DFT results

According to r2SCAN, SrCa(SO4)2 (010) (Pmmn, orthorhombic) has a surface formation energy of 0.4 J/m^2. According to r2SCAN, TlInTaWO6 (011) (Imma, orthorhombic) has a surface formation energy of 0.8 J/m^2. At the r2SCAN level, the (111) surface of ScO (Fm-3m) shows a surface formation energy of 1.1 J/m^2. According to r²SCAN+rVV10, the (011) surface of Li4Sr4Sb3As (Pmn21) has a surface formation energy of 0.8 J/m^2. According to r²SCAN+rVV10, KB4N4 (0001) (R-3m, rhombohedral) (remark: perhaps lowered by a distortion) has a surface formation energy of 0.2 J/m^2. At the r²SCAN+rVV10 level, NiIn8Se6 (110) (Pnnm, orthorhombic) (ISPIN = 1) shows a surface formation energy of 0.5 J/m^2. At the r2SCAN level, Co3CuAl4 (211) (Im-3m, cubic) shows a surface formation energy of 2.3 J/m^2. According to r2SCAN, ZnGa2SiAs4 (101) (I-42m, tetragonal) has a surface formation energy of 0.9 J/m^2. At the r2SCAN level, BaSc2Te4 (130) (Cmcm, orthorhombic) shows a surface formation energy of 0.3 J/m^2. According to r²SCAN+rVV10, BiPt2P7F24 (11-23) (R3m, rhombohedral) has a surface formation energy of 0.1 J/m^2. At the r2SCAN level, ScTi2Mo2Tc2 (10-10) (R-3m, rhombohedral) shows a surface formation energy of 2.6 J/m^2. At the r²SCAN+rVV10 level, CsAgHfTe2S (11-1) (P2_1/m, monoclinic) shows a surface formation energy of 0.4 J/m^2. According to r2SCAN, MgNb2Ir2Zn3 (101) (I-42d, tetragonal) (remark: may be polar) has a surface formation energy of 2.1 J/m^2. According to r2SCAN, the (110) surface of Zn2ScTi2NbO10 (Pbcm) has a surface formation energy of 1.0 J/m^2. At the r2SCAN level, Ni3Ga2Al (100) (P1, triclinic) (ISPIN = 1) shows a surface formation energy of 1.7 J/m^2. At the r2SCAN level, the (001) surface of KCaF3 (Pnma) shows a surface formation energy of 0.5 J/m^2. According to r²SCAN+rVV10, 1T-vanadium diselenide (0001) has a surface formation energy of 0.2 J/m^2. According to r2SCAN, ZnAlTaO5 (010) (Cc, monoclinic) has a surface formation energy of 1.6 J/m^2. At the r2SCAN level, ordered Sn0.5Ge0.5Te (10-17) (R3m, rhombohedral) shows a surface formation energy of 0.2 J/m^2. At the r2SCAN level, the (310) surface of AgCd3O4 (Pm-3m) shows a surface formation energy of 0.9 J/m^2. According to r2SCAN, Y5Cu4Sb3 (01-13) (P-3m1, trigonal) has a surface formation energy of 0.9 J/m^2. According to r2SCAN, PbCu2O2 (021) (C2/c, monoclinic) has a surface formation energy of 0.6 J/m^2. At the r2SCAN level, CuHg2Ga (211) (I4/mcm, tetragonal) shows a surface formation energy of 0.5 J/m^2. At the r²SCAN+rVV10 level, Co2ZnGa4Ge (101) (P-1, triclinic) (ISPIN = 1) shows a surface formation energy of 1.3 J/m^2.